At the PBEsol on HSE06 geometries level, interstitial Si in α-quartz SiO2 [P3221] (charge +3, spin 1/2, about C1 symmetry, nucleus: O with 2 Si at 1.60 to 1.64 Å, 3.02 Å from the atom with the most spin) (remark: this charge is never the stable one) shows an isotropic ¹⁷O hyperfine coupling a of -27.3 MHz, an axial ¹⁷O hyperfine coupling b (A∥ = a + 2b) of -4.32 MHz, a quadrupole coupling eQVzz/h of ¹⁷O of -4.75 MHz and a net spin on the atom (in its Voronoi cell) of 0.040 electrons.